Simulation summary

compound  space group  observed  method  result
tetragonal CoGe2  I4/mcm  CoGe2 (phase not stated): band gap = 0 eV (metallic, no gap)  PBEsol+DMFT  calculated VBM–CBM gap 0.0 eV
Cu2BiScSe4  Amm2  -  WC  cell volume per atom 25 A^3/atom